Computed values

Formula & Case & Theory & Remark & Result \\
\hline
rearranged form of amorphous InGaZnO4 with OH & recoil ejection of OH from the surface, center-of-mass impulse on OH along the outward normal, with its O atom 1.33 Å below the highest atom and 1 O-Ga bond to the substrate, cell area 1.16 nm², T = 0 K & RPBE on r2SCAN geometries & not checked against measurements; a learned potential made the glass & frozen-geometry removal energy E_rem of neutral OH 4.21 eV \\
coherent epitaxial Ir layer on the clean WC(0001) surface with W as the outermost substrate layer & - & r2SCAN+rVV10 & - & lattice mismatch strain with respect to the film's own fcc (111) (positive for a film in tension) 7.2 % \\